Formula, Case, Theory, Remark, Result
amorphous SiO₂ with a surface OH density of 4.1 nm⁻², "band of the antisymmetric N-C stretch of CH3 bonded to N (mixed with the rock of CH3 bonded to N; one mode per cell) at the reacting site before the step O-H* + O-Hf(C5H5)(NMe2)2* → (O)2Hf(C5H5)(NMe2)* + HNMe2 (earlier: HfCp(NMe2)3 binds at O-H and loses NMe2 as HNMe2), 1.5 nm² supercell", GGA-PBEsol, "such values missed their lab check in r2SCAN+rVV10; one small patch, and a learned potential made the glass", harmonic frequency 1165 cm^-1
otherwise H-passivated Si(001)-(2×1) surface, "band of the symmetric Si-H stretch of SiH3 bonded to Si (one mode per cell) at the reacting site after the step Si2H6(g) → SiH3* + SiH3* (at neighbouring atoms of two dimers in one row (bare Si and bare Ge)), 2.4 nm² supercell", r²SCAN+rVV10, the product may have lower forms, harmonic frequency 2190 cm^-1; Morse-estimated fundamental ν01 2113 cm^-1; harmonic wavenumber after deuteration (H → D) 1559 cm^-1